DFT results

crystal; symmetry; method; remark; E_mix (ref. MgAg2SiTe4 and MgAg2SiS4, both I-42m) [meV/atom]
MgAg2SiTe2S2; C2; HSE06; doubtful: it includes the strain energy of another functional's geometry; 22.39